Calculated properties

HISS gives O-site N near the a-HfO2/a-InGaZn4O7 interface (0.2 Å deep in the a-InGaZn4O7 layer measured from interface 2, bonded to 2 Hf and 1 Zn) (remark: one site in one model; shallow levels aren't counted; includes a wider rearrangement of the stack; a more oxidized form may be more stable) a most stable defect charge state with the Fermi energy at the amorphous InGaZn4O7 valence-band edge of 5 e and a defect charge state with the Fermi level at the conduction band edge of amorphous InGaZn4O7 of -1 e. TASK gives extra O atom at an interstitial site near the amorphous Al2O3/amorphous InGaZn4O7 interface (distance to interface 1 = 5.1 Å, in a-Al2O3, CN(Al) = 3 at q = 0, CN(Al) = 3 at q = -2) (remark: one site in one model; shallow levels aren't counted; the defect moves or rebonds away from this site) a most stable defect charge state with the Fermi energy at the amorphous InGaZn4O7 valence-band edge of 0.00 e and a defect charge state with the Fermi level at the conduction band edge of amorphous InGaZn4O7 of -2 e.